## Rb₂BiSbO₄ in C2, uniaxially strained by -1.5% along [100]
r²SCAN results
energy relative to the unstrained cell: 0.514 meV/atom
uniaxial stress, positive in tension: -0.518 GPa